Computed values

IGZO in P2/m, monoclinic, Fe incorporated on the Ga sublattice, Ga and Zn ordered in rows, charge 0, spin 5/2, about Cs symmetry, nucleus: O with 1 Fe at 1.89 Å, 2 Zn at 1.97 Å and 1 Ga at 2.17 Å, 1.89 Å from the atom with the most spin; r²SCAN on HSE06 geometries; ¹⁷O quadrupole coupling constant: 1.69 MHz; net spin within the atom's Voronoi cell: 0.195 electrons
monoclinic HfO2 in P21/c, Cr on Hf's site, charge -2, spin 2, about C1 symmetry, nucleus: O with 2 Hf at 1.95 to 1.96 Å, 2.61 Å from the atom with the most spin; r²SCAN on HSE06 geometries; ¹⁷O quadrupole coupling constant: 0.98 MHz; net spin within the atom's Voronoi cell: 0.027 electrons
rutile titanium dioxide, vacancy on the Ti sublattice, charge -3, spin 1/2, about C1 symmetry, nucleus: O with 2 Ti at 1.75 to 1.85 Å, 2.8 Å from the atom with the most spin; r²SCAN on HSE06 geometries (remark: this charge is never the stable one); ¹⁷O quadrupole coupling constant: -0.79 MHz; net spin within the atom's Voronoi cell: 0.027 electrons
alpha-alumina in R-3c, rhombohedral, H interstitial next to Cl incorporated on the O sublattice, charge +1, spin 1/2, about C1 symmetry, nucleus: O with 4 Al at 1.86 to 2.00 Å and 1 H at 2.04 Å, 2.04 Å from the atom with the most spin, mean of 2 alike; r²SCAN on HSE06 geometries (remark: this charge is never the stable one); ¹⁷O quadrupole coupling constant: 2.10 MHz; net spin within the atom's Voronoi cell: 0.057 electrons
alpha-quartz silica in P3<sub>2</sub>21, trigonal, F interstitial next to N incorporated on the O sublattice, charge -1, spin 1/2, about C1 symmetry, nucleus: O with 2 Si at 1.59 to 1.72 Å, 2.5 Å from the atom with the most spin; r²SCAN on HSE06 geometries; ¹⁷O quadrupole coupling constant: -4.81 MHz; net spin within the atom's Voronoi cell: 0.024 electrons
monoclinic zirconia in P2<sub>1</sub>/c, monoclinic, Ti incorporated on the Zr sublattice, charge +2, spin 1, about C1 symmetry, nucleus: O with 3 Zr at 2.02 to 2.24 Å, 2.73 Å from the atom with the most spin; r²SCAN on HSE06 geometries (remark: a lower, rearranged state exists); ¹⁷O quadrupole coupling constant: -0.78 MHz; net spin within the atom's Voronoi cell: 0.086 electrons
ordered Hf<sub>0.5</sub>Zr<sub>0.5</sub>O<sub>2</sub> in Pc, monoclinic, vacancy on the O sublattice next to Al incorporated on the Zr sublattice, polar orthorhombic phase, Hf and Zr in alternate (001) planes, charge +2, spin 1/2, on the O site with 2 Hf and 2 Zr at a mean 2.19 Å, about C1 symmetry, nucleus: O with 1 Al at 1.95 Å, 1 Hf at 2.34 Å and 1 Zr at 2.51 Å, with the most spin; r²SCAN on HSE06 geometries; ¹⁷O quadrupole coupling constant: -11.5 MHz; net spin within the atom's Voronoi cell: 0.720 electrons
zircon (ZrSiO<sub>4</sub>), vacancy on the Zr sublattice, charge +1, spin 1/2, about C1 symmetry, nucleus: O with 2 O at 1.42 to 1.43 Å, part of the defect, 2.97 Å from the atom with the most spin; r²SCAN on HSE06 geometries (remark: the state is in doubt); ¹⁷O quadrupole coupling constant: 25.3 MHz; net spin within the atom's Voronoi cell: 0.000 electrons